First-principles data

- cleavage by aqueous H3PO4 of the Ge–N bond in a GeF3-NHGe(OH)3 cluster modeling the oxidized surface of germanium nitride, 3 added explicit waters, c(etchant) = 1 mol/L, along the associative path: B3LYP-D4/C-PCM (remark: this method missed its lab check) Gibbs free energy at 25 °C of the upper point relative to the lower point (points taken from the ωB97M-V barrier) 57.4 kJ/mol
- OH⁻-induced splitting of Zn(OH)(H2O)2-TeH (ZnTe model cluster) at its Zn–Te bond under aqueous conditions, 3 more waters included explicitly, 1 mol dm⁻³ etchant, proceeds by hydrolysis: B3LYP-D4/C-PCM (remark: this method missed its lab check; the metal has fewer neighbors than in many solids, so may react far more easily than its film; the metal may hold too few waters; ωB97M-V's barriers on metals are below measured ones) Gibbs free energy at 25 °C of the upper point relative to the lower point (points taken from the ωB97M-V barrier) 47.3 kJ/mol
- the aqueous cleavage of the Ga-O bond of Ga(OH)2(H2O)-OZn(OH)(H2O)2 (a cluster model of an oxide of In, Ga, Zn or Sn, such as IGZO or ITO) by OH⁻, 3 further explicit waters, etchant at 1 mol/L, hydrolysis: B3LYP-D4/C-PCM (remark: this method missed its lab check; the metal has fewer neighbors than in many solids, so may react far more easily than its film; the metal may hold too few waters; ωB97M-V's barriers on metals are below measured ones; forms with a further bridge, which can be much lower, were left out) Gibbs free energy at 25 °C of the upper point relative to the lower point (points taken from the ωB97M-V barrier) 34.7 kJ/mol
- BN cluster model B(NH2)2–NHB(NH2)2 undergoing B–N bond cleavage by HF with H3O⁺ (aq), associative mechanism, 3 additional explicit waters, preformed etchant complex at 1 mol/L: B3LYP-D4/C-PCM (remark: this method missed its lab check; probably overstates the barrier, as another protonated group would leave first) Gibbs free energy at 25 °C of the upper point relative to the lower point (points taken from the ωB97M-V barrier) 78.2 kJ/mol
- aqueous Si–O bond cleavage by H2O, assisted by NH3, in the low-k organosilicate model cluster Si(OSiH3)(CH3)2-OSiH3, 3 added explicit waters, c(etchant) = 1 mol/L, along the associative path: B3LYP-D4/C-PCM (remark: this method missed its lab check) Gibbs free energy at 25 °C of the upper point relative to the lower point (points taken from the ωB97M-V barrier) 95.8 kJ/mol
- the aqueous oxidation of the Ge-Ge bond of GeH(OH)2-GeH3 (a cluster model of germanium) by H2O2 with NH3, 3 further explicit waters, etchant at 1 mol/L, its parts already together, multistep oxidation: B3LYP-D4/C-PCM (remark: this method missed its lab check; ωB97M-V's barriers for Ge and SiGe are far above those from measured etch rates) Gibbs free energy at 25 °C of the upper point relative to the lower point (points taken from the ωB97M-V barrier) 90.7 kJ/mol
- HF2⁻-induced splitting of Ge(OGeH3)2(OH)-OGeH3 (GeO2 model cluster) at its Ge–O bond under aqueous conditions, 3 added explicit waters, c(etchant) = 1 mol/L, along the associative path: B3LYP-D4/C-PCM (remark: this method missed its lab check) Gibbs free energy at 25 °C of the upper point relative to the lower point (points taken from the ωB97M-V barrier) 37.7 kJ/mol
- aqueous F⁻-assisted H2O2 oxidation of the Ge-H bond of GeH(SiH3)2-H, a cluster model for SiGe, concerted oxidation pathway, 3 extra explicit waters, 1 mol L⁻¹ pre-associated etchant: B3LYP-D4/C-PCM (remark: this method missed its lab check; B3LYP-D4 and ωB97M-V disagree, so the saddle may be misplaced; ωB97M-V's barriers for Ge and SiGe are far above those from measured etch rates) Gibbs free energy at 25 °C of the upper point relative to the lower point (points taken from the ωB97M-V barrier) 120.7 kJ/mol
- HF2⁻-induced splitting of MoO2(OH)-OMoO2OH (MoO3 model cluster) at its Mo–O bond under aqueous conditions, 4 extra explicit H2O, [etchant] = 1 M, incoming ligand coordinates to the metal first: B3LYP-D4/C-PCM (remark: this method missed its lab check; the metal has fewer neighbors than in many solids, so may react far more easily than its film; the metal may hold too few waters; ωB97M-V's barriers on metals are below measured ones; forms with a further bridge, which can be much lower, were left out) Gibbs free energy at 25 °C of the upper point relative to the lower point (points taken from the ωB97M-V barrier) 28.9 kJ/mol
- aqueous oxidation of the Si-P bond of Si(OH)3-PH2 (a cluster model of phosphorus-doped silicon) by HO2⁻, 1 M etchant, +3 explicit H2O, multi-step oxidation: B3LYP-D4/C-PCM (remark: this method missed its lab check) Gibbs free energy at 25 °C of the upper point relative to the lower point (points taken from the ωB97M-V barrier) 48.2 kJ/mol
- the aqueous cleavage of the Si-N bond of SiF3-N(SiH3)2 (a cluster model of silicon nitride) by NH2O⁻, 3 further explicit waters, etchant at 1 mol/L, associative path: B3LYP-D4/C-PCM (remark: this method missed its lab check; ωB97M-V's Si-N barriers are far below those from measured etch rates) Gibbs free energy at 25 °C of the upper point relative to the lower point (points taken from the ωB97M-V barrier) 49.9 kJ/mol
- wet acid-etch step in which aqueous H3O⁺ hydrolyses the Si-O bond of Si(CH2Cl)(CH3)2-OSiH3 (silylated oxide or low-k film cluster model), 1 M etchant, +3 explicit H2O, direct reaction, no adduct formed: B3LYP-D4/C-PCM (remark: this method missed its lab check; probably too high, as the hydronium must stay beside the bond) Gibbs free energy at 25 °C of the upper point relative to the lower point (points taken from the ωB97M-V barrier) 104.9 kJ/mol
- HF/H3O⁺-mediated aqueous Si-O bond scission in Si(C2H5)(CH3)2-OSiH3, modelling a silylated oxide or a low-k film, direct mechanism with no adduct intermediate, 3 additional explicit waters, preformed etchant complex at 1 mol/L: B3LYP-D4/C-PCM (remark: this method missed its lab check) Gibbs free energy at 25 °C of the upper point relative to the lower point (points taken from the ωB97M-V barrier) 92.6 kJ/mol
- cleavage of the Ti–O bond by aqueous F⁻ in the Ti(OH)3-OTi(OH)3 cluster model of TiO2, 1 further explicit water, [etchant] = 1 M, path with the metal binding the incoming group first: B3LYP-D4/C-PCM (remark: this method missed its lab check; the metal has fewer neighbors than in many solids, so may react far more easily than its film; the metal may hold too few waters; with so few waters the barrier may be far off; ωB97M-V's barriers on metals are below measured ones; forms with a further bridge, which can be much lower, were left out) Gibbs free energy at 25 °C of the upper point relative to the lower point (points taken from the ωB97M-V barrier) 49.3 kJ/mol
- the aqueous cleavage of the Si-N bond of Si(CH3)(OH)2-NHSiH3 (a cluster model of SiCN) by H2F3⁻, 3 further explicit waters, etchant at 1 mol/L, associative path: B3LYP-D4/C-PCM (remark: this method missed its lab check; ωB97M-V's Si-N barriers are far below those from measured etch rates) Gibbs free energy at 25 °C of the upper point relative to the lower point (points taken from the ωB97M-V barrier) 63.2 kJ/mol
- the aqueous cleavage of the Si-N bond of SiF3-NHSiH3 (a cluster model of silicon nitride) by HF, 4 further explicit waters, etchant at 1 mol/L, associative path: B3LYP-D4/C-PCM (remark: this method missed its lab check; ωB97M-V's Si-N barriers are far below those from measured etch rates) Gibbs free energy at 25 °C of the upper point relative to the lower point (points taken from the ωB97M-V barrier) 44.3 kJ/mol